Computed values

With optB86b-vdW, we obtain for LaY3TeSe3At4 (Cm) (remark: doubtful: it includes the strain energy of another functional's geometry) a La4TeSe3At4–Y4TeSe3At4 mixing energy (Cm endmembers as reference) of 2.054 meV per atom.